crystal  symmetry  functional  formation energy [eV per atom]
CuNi3FeLa  P-6m2  r²SCAN  -0.1
HfAg2Tl2Se4  C222  r²SCAN+rVV10  -0.7
Ga2PdEr  Cmcm  PBE  -0.8
KFeI4  I222  r²SCAN+rVV10  -0.8
RuSrO4  I41/a  r²SCAN  -1.8
Pt2HgSe3  P-3m1  HSE06+D3  -0.4
CaBaCs2Sb2  Pccm  r²SCAN+rVV10  -1.0
Cs2CaVCl6  Fm-3m  PBE  -1.9
NaBeSb  P63/mmc  r²SCAN  -0.3
Pt8WMg  P4/m  PBE  -0.3
KAg2PS4  I-42m  HSE06  -0.6
CuRbF6  R-3m  r²SCAN  -1.6